{"compound": "Fr3Bi2Cl9", "space_group": "R3m", "method": "r2SCAN+rVV10", "net magnetic moment μ [μB/atom]": 0.0}
{"compound": "Ba4Se3Cl2", "space_group": "R-3m", "method": "HSE06", "calculated Eg [eV]": 3.4}